Computed values

| Compound | Space group | Case | Method | Remark | Result |
|---|---|---|---|---|---|
| Ge3SSe5 | P3m1 | - | DFT-LDA | - | formation energy -0.17 eV per atom |
| BeZn3Se2Te2 | Pmm2 | at 3 GPa | r²SCAN | - | lowest optical phonon at the zone centre (negative if imaginary) 48.30 cm⁻¹; mean electronic relative permittivity 6.954; long-wavelength refractive index (mean over directions) 2.637 |
| PtBaTe | P63/mmc | - | GGA-PBEsol | without LO-TO splitting | highest zone-center phonon 143 cm⁻¹ |
| PbMg2GeN4 | Pmn21 | keeping the Mg2SnGeN4 lattice | HSE | - | computed band gap 2.05 eV |
| LiBaN | I4mm | - | GGA-PBEsol | doubtful | mean electronic relative permittivity 9.054; long-wavelength refractive index (mean over directions) 3.009 |
| ordered Zn0.8Hg0.2O | I4/m | - | AM05 | - | density of states within about 0.2 eV of the Fermi level 0.100 states/eV per atom |
| GaLuF6 | R-3 | - | SevenNet-0 (machine-learned potential) | - | volume 16.0 Å³ per atom |
| ordered MgS0.5Te0.5 | I-42d | - | GGA-PBEsol | - | static dielectric constant 7.8 |
| BiSn3Al2Au4Sb2 | I-42m | - | HSE | - | formation energy -0.04 eV per atom |
| Mg3BaO4 | Cmmm | - | PBEsol+D3(BJ) | - | electron effective mass 0.28 electron masses |
| Cu4PtBa | P-6m2 | - | HISS+SOC | - | density of states within about 0.2 eV of the Fermi level 0.262 states/eV per atom |
| PdCoSrBaN | Imma | - | PBEsol+DMFT | - | largest lasting moment of a d shell in the paramagnet 1.622 μB; largest instantaneous moment of a d shell 1.987 μB |
| Tl3InP2Sb2 | C2 | - | HSE | - | computed band gap 0.00 eV |
| ordered Cd0.75Zn0.25S0.75Se0.25 | Pm | - | GGA-PBEsol | - | hole mass (harmonic mean over directions) 0.297 m_e; shear modulus (Hill average) 19.38 GPa; Young's modulus (Hill average) 52.62 GPa; Poisson's ratio (Hill average) 0.357; longitudinal speed of sound in a polycrystal 4.182 km/s; transverse speed of sound in a polycrystal 1.970 km/s |
| Ti2HfZr3Ge2Si | Amm2 | - | rMS-RPBEl | - | volume 18.6 Å³ per atom |
| NiZr3O | Cmcm | -1% (001) biaxial strain | r²SCAN | - | density of states within about 0.2 eV of the Fermi level 0.639 states/eV per atom; energy relative to the unstrained cell 3.226 meV/atom; mean in-plane stress, positive in tension -3.256 GPa |